formula, space group, case, method, density of states within about 0.2 eV of the Fermi level [states/eV per atom]
LaB12, Fm-3m, "(001) facet, t_film = 3.8 Å", r²SCAN, 0.173
AlZr3, -, "thin film exposing the (0001) face, ~10 Å thick, outermost Zr replaced by Nb", GGA-PBEsol, 1.124